Compound	Symmetry	System	Functional	Remark	Result
LaNi$_{2}$PtB	Imma	-	r2SCAN meta-GGA	-	energy of formation -0.67 eV/atom
Cu3Mn3Ta2O12	Cm	-	r2SCAN meta-GGA	the magnetic order is undecided	net moment 0.00 μB/atom
PbFCl-type EuOCl	P4/nmm	U: 5, valence: 3	r²SCAN+U, with Eu³⁺ and U = 5 eV	-	band gap with the 4f electrons by r2SCAN+U 1.64 eV
CsRbNb$_{2}$Cl$_{6}$	Fm$\bar{3}$m	-	r2SCAN meta-GGA	-	energy of formation -1.63 eV/atom
Cu2CoSiS4	I-42m	-	r2SCAN meta-GGA	-	calculated least direct gap 0.85 eV
Sc$_{3}$SiC	Pm$\bar{3}$m	-	r2SCAN meta-GGA	-	energy of formation -0.78 eV/atom
TlTaN$_{2}$	R$\bar{3}$m	-	r²SCAN+rVV10	-	density 11.95 g/cm³; energy above competing phases 235 meV/atom; cohesive energy 5.68 eV/atom
Y$_{4}$O$_{4}$BrCl$_{3}$	P4mm	-	DFT (PBE)	-	net moment 0.00 μB/atom